low-density amorphous InGaZnO4 (5.24 g/cm³), O atom (bonded to 1 In, 1 Ga and 1 Zn at 1.83 to 2.19 Å), defect-free, quenched sample 7; r²SCAN with semicore states (remark: such values missed their lab check; a learned potential made the glass); ¹⁷O NMR quadrupolar coupling parameter C_Q 5.33 MHz